DFT results

compound; space group; case; method; remark; result
α-quartz GeO2; P3_121; Zn interstitial (Zn(i)), in the lowest-energy configuration along its migration path; hybrid DFT (HSE06); "a rival form or path lies close; not checked against measurements"; "lowest principal value of the elastic dipole (positive if it expands the crystal) (charge +2, Fermi level at the valence band top) 0.4 eV; middle principal value of the elastic dipole (positive if it expands the crystal) (charge +2, Fermi level at the valence band top) 2.1 eV; highest principal value of the elastic dipole (positive if it expands the crystal) (charge +2, Fermi level at the valence band top) 2.2 eV"
4H-SiC; P63mc; C on Si's site next to Ti on Si's site, in its lowest form at each charge; DD-r2SCAN; not checked against measurements; "lowest principal value of the elastic dipole (positive if it expands the crystal) (charge -1, Fermi level at the valence band top) -8.5 eV; middle principal value of the elastic dipole (positive if it expands the crystal) (charge -1, Fermi level at the valence band top) -4.7 eV; highest principal value of the elastic dipole (positive if it expands the crystal) (charge -1, Fermi level at the valence band top) 1.1 eV"
sapphire (Al2O3); -; Pb at the Al position (Pb(Al)), ground-state structure at each charge state q; DD-r2SCAN; not checked against measurements; "lowest principal value of the elastic dipole (positive if it expands the crystal) (charge -1, Fermi level at the valence band top) 17.5 eV; middle principal value of the elastic dipole (positive if it expands the crystal) (charge -1, Fermi level at the valence band top) 41.1 eV; highest principal value of the elastic dipole (positive if it expands the crystal) (charge -1, Fermi level at the valence band top) 41.1 eV"
zinc-blende SiGe; F-43m; Au on Si's site, an ordered alloy, in its lowest form at each charge; DD-r2SCAN; "the spin is unsure; not checked against measurements"; "lowest principal value of the elastic dipole (positive if it expands the crystal) (charge -1, Fermi level at the valence band top) -6.2 eV; middle principal value of the elastic dipole (positive if it expands the crystal) (charge -1, Fermi level at the valence band top) 7.2 eV; highest principal value of the elastic dipole (positive if it expands the crystal) (charge -1, Fermi level at the valence band top) 7.2 eV"
monoclinic ZrO2; P21/c; N on O's site next to Sr on Zr's site, in its lowest form at each charge; DD-r2SCAN; "the supercell may bias an open shell's anisotropy; not checked against measurements"; "lowest principal value of the elastic dipole (positive if it expands the crystal) (charge +2, Fermi level at the valence band top) 14.2 eV; middle principal value of the elastic dipole (positive if it expands the crystal) (charge +2, Fermi level at the valence band top) 17.5 eV; highest principal value of the elastic dipole (positive if it expands the crystal) (charge +2, Fermi level at the valence band top) 26.7 eV"
wurtzite AlN; P6_3mc; Mg–Ti complex (Mg(Al)–Ti(Al)), ground-state structure at each charge state q; HSEsol; not checked against measurements; "lowest principal value of the elastic dipole (positive if it expands the crystal) (charge -1, Fermi level at the valence band top) 1.3 eV; middle principal value of the elastic dipole (positive if it expands the crystal) (charge -1, Fermi level at the valence band top) 18.7 eV; highest principal value of the elastic dipole (positive if it expands the crystal) (charge -1, Fermi level at the valence band top) 19.6 eV"
baddeleyite-type HfO2; -; Lu–Sn complex (Lu(Hf)–Sn(Hf)), ground-state structure at each charge state q; hybrid DFT (HSE06); not checked against measurements; "lowest principal value of the elastic dipole (positive if it expands the crystal) (charge -1, Fermi level at the valence band top) 3.4 eV; middle principal value of the elastic dipole (positive if it expands the crystal) (charge -1, Fermi level at the valence band top) 6.1 eV; highest principal value of the elastic dipole (positive if it expands the crystal) (charge -1, Fermi level at the valence band top) 13.7 eV"
Hf1 O4 Si1; I4_1/amd; vanadium at the Hf position, ground-state structure at each charge state q; DD-r2SCAN; "the supercell may bias an open shell's anisotropy; not checked against measurements"; "lowest principal value of the elastic dipole (positive if it expands the crystal) (charge -2, Fermi level at the valence band top) 6.0 eV; middle principal value of the elastic dipole (positive if it expands the crystal) (charge -2, Fermi level at the valence band top) 7.5 eV; highest principal value of the elastic dipole (positive if it expands the crystal) (charge -2, Fermi level at the valence band top) 14.1 eV"
wurtzite GaN; P63mc; Fe on Ga's site next to Mg on Ga's site, in its lowest form at each charge; hybrid DFT (HSE06); not checked against measurements; "lowest principal value of the elastic dipole (positive if it expands the crystal) (charge -1, Fermi level at the valence band top) 4.7 eV; middle principal value of the elastic dipole (positive if it expands the crystal) (charge -1, Fermi level at the valence band top) 4.8 eV; highest principal value of the elastic dipole (positive if it expands the crystal) (charge -1, Fermi level at the valence band top) 5.1 eV"
low quartz (SiO2); -; Al–F complex (Al(Si)–F(i)), ground-state structure at each charge state q; hybrid DFT (HSE06); "the pair may not be bound; not checked against measurements"; "lowest principal value of the elastic dipole (positive if it expands the crystal) (charge -2, Fermi level at the valence band top) 5.1 eV; middle principal value of the elastic dipole (positive if it expands the crystal) (charge -2, Fermi level at the valence band top) 6.5 eV; highest principal value of the elastic dipole (positive if it expands the crystal) (charge -2, Fermi level at the valence band top) 11.9 eV"
A-La2O3; -; F–Hf complex (F(O)–Hf(La)), ground-state structure at each charge state q; DD-r2SCAN; "the supercell may bias an open shell's anisotropy; not checked against measurements"; "lowest principal value of the elastic dipole (positive if it expands the crystal) (charge -1, Fermi level at the valence band top) -2.7 eV; middle principal value of the elastic dipole (positive if it expands the crystal) (charge -1, Fermi level at the valence band top) 1.9 eV; highest principal value of the elastic dipole (positive if it expands the crystal) (charge -1, Fermi level at the valence band top) 6.8 eV"
periclase (MgO); -; Fe interstitial (Fe(i)), in the lowest-energy configuration along its migration path; DFT-PBEsol; "a rival form or path lies close; the supercell may bias an open shell's anisotropy; not checked against measurements"; "lowest principal value of the elastic dipole (positive if it expands the crystal) (charge 0) 21.9 eV; middle principal value of the elastic dipole (positive if it expands the crystal) (charge 0) 22.2 eV; highest principal value of the elastic dipole (positive if it expands the crystal) (charge 0) 38.1 eV"
β-Ga2O3; -; Ca–Li complex (Ca(Ga)–Li(Ga)), ground-state structure at each charge state q; DFT (r2SCAN); "the supercell may bias an open shell's anisotropy; not checked against measurements"; "lowest principal value of the elastic dipole (positive if it expands the crystal) (charge -2, Fermi level at the valence band top) 8.4 eV; middle principal value of the elastic dipole (positive if it expands the crystal) (charge -2, Fermi level at the valence band top) 15.4 eV; highest principal value of the elastic dipole (positive if it expands the crystal) (charge -2, Fermi level at the valence band top) 18.2 eV"
rutile SnO2; P42/mnm; Os on Sn's site, in its lowest form at each charge; DFT (r2SCAN); "the supercell may bias an open shell's anisotropy; not checked against measurements"; "lowest principal value of the elastic dipole (positive if it expands the crystal) (charge 0) -5.1 eV; middle principal value of the elastic dipole (positive if it expands the crystal) (charge 0) -4.3 eV; highest principal value of the elastic dipole (positive if it expands the crystal) (charge 0) -1.6 eV"
zinc blende GaAs; -; As–Mg complex (As(Ga)–Mg(Ga)), ground-state structure at each charge state q; hybrid DFT (HSE06); -; "lowest principal value of the elastic dipole (positive if it expands the crystal) (charge 0) 4.6 eV; middle principal value of the elastic dipole (positive if it expands the crystal) (charge 0) 6.6 eV; highest principal value of the elastic dipole (positive if it expands the crystal) (charge 0) 7.4 eV"
cubic Y2O3; Ia-3; Ca on Y's site next to Hf on Y's site, in its lowest form at each charge; DD-r2SCAN; "the supercell may bias an open shell's anisotropy; unreliable, as a carrier is only weakly bound; not checked against measurements"; "lowest principal value of the elastic dipole (positive if it expands the crystal) (charge -1, Fermi level at the valence band top) -4.3 eV; middle principal value of the elastic dipole (positive if it expands the crystal) (charge -1, Fermi level at the valence band top) -3.5 eV; highest principal value of the elastic dipole (positive if it expands the crystal) (charge -1, Fermi level at the valence band top) -0.6 eV"
bixbyite In2O3; -; Zn–vacancy complex (Zn(In)–Va(O)), ground-state structure at each charge state q; DD-r2SCAN; not checked against measurements; "lowest principal value of the elastic dipole (positive if it expands the crystal) (charge +1, Fermi level at the valence band top) -5.3 eV; middle principal value of the elastic dipole (positive if it expands the crystal) (charge +1, Fermi level at the valence band top) -1.5 eV; highest principal value of the elastic dipole (positive if it expands the crystal) (charge +1, Fermi level at the valence band top) 0.5 eV"
Hf1 O4 Zr1; Pc; C–Ta complex (C(O)–Ta(Hf)), atomically ordered alloy, global-minimum geometry for each charge state q; hybrid DFT (HSE06); not checked against measurements; "lowest principal value of the elastic dipole (positive if it expands the crystal) (charge -3, Fermi level at the valence band top) 6.1 eV; middle principal value of the elastic dipole (positive if it expands the crystal) (charge -3, Fermi level at the valence band top) 12.7 eV; highest principal value of the elastic dipole (positive if it expands the crystal) (charge -3, Fermi level at the valence band top) 22.8 eV"
CuAu-I ordered InGaAs2; P-4m2; Pt at the Ga position (Pt(Ga)), atomically ordered alloy, global-minimum geometry for each charge state q; DFT (r2SCAN); not checked against measurements; "lowest principal value of the elastic dipole (positive if it expands the crystal) (charge 0) -5.8 eV; middle principal value of the elastic dipole (positive if it expands the crystal) (charge 0) -1.9 eV; highest principal value of the elastic dipole (positive if it expands the crystal) (charge 0) 4.5 eV"
Ca1 F2; Fm-3m; Na–vacancy complex (Na(Ca)–Va(F)), ground-state structure at each charge state q; DD-r2SCAN; "the supercell may bias an open shell's anisotropy; not checked against measurements"; "lowest principal value of the elastic dipole (positive if it expands the crystal) (charge +1, Fermi level at the valence band top) -2.5 eV; middle principal value of the elastic dipole (positive if it expands the crystal) (charge +1, Fermi level at the valence band top) 1.9 eV; highest principal value of the elastic dipole (positive if it expands the crystal) (charge +1, Fermi level at the valence band top) 2.0 eV"
rhombohedral LaAlO3; R-3c; Fe on Al's site, in its lowest form at each charge; DD-r2SCAN; "rough, as the host's stress is far from linear; the spin is unsure; the supercell may bias an open shell's anisotropy; not checked against measurements"; "lowest principal value of the elastic dipole (positive if it expands the crystal) (charge +1, Fermi level at the valence band top) -0.8 eV; middle principal value of the elastic dipole (positive if it expands the crystal) (charge +1, Fermi level at the valence band top) -0.3 eV; highest principal value of the elastic dipole (positive if it expands the crystal) (charge +1, Fermi level at the valence band top) 0.7 eV"
body-centered cubic W; -; Zr-vacancy complex (Zr(W)–Va(W)), in the lowest-energy configuration along its migration path; RPBE; the same calculation in PBEsol missed its lab check; "lowest principal value of the elastic dipole (positive if it expands the crystal) -5.4 eV; middle principal value of the elastic dipole (positive if it expands the crystal) 0.9 eV; highest principal value of the elastic dipole (positive if it expands the crystal) 0.9 eV"
diamond-cubic Ge; Fd-3m; Al on Ge's site next to As on Ge's site, in its lowest form at each charge; hybrid DFT (HSE06); -; "lowest principal value of the elastic dipole (positive if it expands the crystal) (charge 0) 0.8 eV; middle principal value of the elastic dipole (positive if it expands the crystal) (charge 0) 1.4 eV; highest principal value of the elastic dipole (positive if it expands the crystal) (charge 0) 1.4 eV"
β-Si3N4; -; Al–Si complex (Al(Si)–Si(N)), ground-state structure at each charge state q; hybrid DFT (HSE06); "the pair may not be bound; not checked against measurements"; "lowest principal value of the elastic dipole (positive if it expands the crystal) (charge -2, Fermi level at the valence band top) 10.9 eV; middle principal value of the elastic dipole (positive if it expands the crystal) (charge -2, Fermi level at the valence band top) 27.2 eV; highest principal value of the elastic dipole (positive if it expands the crystal) (charge -2, Fermi level at the valence band top) 34.6 eV"